Simulation summary

According to r2SCAN+rVV10, the reaction O-InEt2* + O3 → O-InEt(OOOEt)* (oxidant's insertion; following O-H* + InEt3 → O-InEt2* + C2H6; the grafted In is bonded to one O and one OH of the surface) on hydroxylated (101) surface of α-cristobalite SiO2, 4.9 OH nm⁻², all single silanols (lateral cell area of 1.63 nm²) (remark: its electronic state is in doubt) has a zero-point correction to the transition-state energy (relative to the separated reactants) of -0.04 eV.